Simulation summary

Compound & Symmetry & System & Theory & Cell volume per atom [Å³ per atom] \\
\hline
orthorhombic intermetallic Fe₂Ni & Cmmm & - & SevenNet-l3i5 (machine-learned potential) & 11.6 \\
orthorhombic AlB₂Sb₃ & Cmcm & - & LDA & 20.1 \\
trigonal barium tin tantalum oxide Ba₃SnTa₂O₉ & P-3m1 & - & LDA & 14.9 \\
AgCuIn2 & Pmm2 & at 8 GPa & r2SCAN & 17.6 \\